Calculated properties

compound & symmetry & case & functional & remark & greatest distance moved by any host atom [Å] \\
\hline
Cd4HgS2Se3 & P1 & neutral Hg interstitial, 30-atom host supercell & HSE06 & - & 0.281 \\
MgNiSi & P4/nmm & neutral Mg interstitial, 48-atom cell & r2SCAN & doubtful: a label or description may not fit the structure that was computed & 2.959 \\
Ir2Ni3Cu3Al8 & P4mm & neutral vacant Cu site (next to 8 Al, 5 Cu and 1 Ni), 32-atom host supercell & r2SCAN & - & 0.095 \\
Sr2Cu2ZrSe5 & C2/m & neutral Se interstitial, 30-atom host supercell & r2SCAN & - & 1.240 \\
Ba2Ir3AgSn4 & P-4m2 & neutral Ir interstitial, 30-atom host supercell & r2SCAN & doubtful: the result may have an error that comes from the set-up or the analysis & 2.627 \\
FrTl2F7 & Cmmm & neutral F interstitial, 30-atom host supercell & r2SCAN & - & 0.416 \\
VMo5Ge2 & P-4m2 & neutral antisite Ge on the Mo sublattice (next to 2 V), 32-atom host supercell & r2SCAN & - & 0.049 \\
Zr4N3 & C2/m & neutral interstitial H atom, 42-atom host supercell & r2SCAN & - & 0.014 \\
Mg2Pt3Ga2 & R-3m & neutral C interstitial, 28-atom cell & r2SCAN & - & 0.248 \\
Ca2MgNi2 & P4/mbm & neutral vacant Ni site, 30-atom host supercell & r2SCAN & - & 0.160 \\
Si3CSn2 & Cm & neutral vacant C site, 36-atom host supercell & r2SCAN & - & 0.899 \\
hexagonal CdTe & - & neutral interstitial Cu atom, 36-atom host supercell & r2SCAN & - & 0.101 \\
Ge5Si & R32 & neutral Si interstitial, 48-atom cell & r2SCAN & doubtful: the result may have an error that comes from the set-up or the analysis & 2.430 \\
Yb5Ag3 & Fmmm & neutral interstitial N atom, 32-atom host supercell & PBEsol & - & 0.140 \\
SrLa4Te5 & I4/mmm & neutral Sr interstitial, 30-atom host supercell & r2SCAN & - & 0.412 \\
MgTa3B8 & P6/mmm & neutral H interstitial, 48-atom cell & r2SCAN & - & 0.075 \\
YB & Cmcm & neutral H interstitial, 36-atom cell & r2SCAN & - & 0.087 \\
Mg4YPt2 & P42/mnm & neutral interstitial B atom, 28-atom host supercell & r2SCAN & - & 0.624 \\
ReAgF6 & R-3 & neutral Ag interstitial, 32-atom host supercell & PBEsol & - & 0.274 \\
TiRuO3 & R-3 & neutral interstitial C atom, 40-atom host supercell & r2SCAN & - & 0.799 \\
La3W2N6 & I4/mmm & neutral interstitial B atom, 33-atom host supercell & r2SCAN & - & 1.528 \\
Mg4Pt2Ag & R-3m & neutral interstitial H atom, 28-atom host supercell & r2SCAN & - & 0.082 \\
α-cristobalite BeF2 & P41212 & neutral F interstitial, 48-atom cell & HSE06 & - & 0.841 \\
Hf4GaAsN2 & P-6m2 & neutral Hf interstitial, 32-atom host supercell & PBEsol & - & 1.901 \\